Computed values

Zn6TaTi2(10-10) surface (space group No. 191), t_film = 6.3 Å by r²SCAN -> density of states within about 0.2 eV of the Fermi energy 1.058 states/eV per atom
Ta2Ni3 (space group P4/nmm), (100) surface, 7.8 Å film by GGA-PBEsol -> density of states within about 0.2 eV of the Fermi energy 0.994 states/eV per atom
GaZn2La3(100) surface (space group No. 65), t_film = 5.2 Å by r²SCAN -> density of states within about 0.2 eV of the Fermi energy 0.930 states/eV per atom
Al4Ni2NbTa(010) surface (space group No. 8), t_film = 3.8 Å by BEEF-vdW -> density of states within about 0.2 eV of the Fermi energy 0.802 states/eV per atom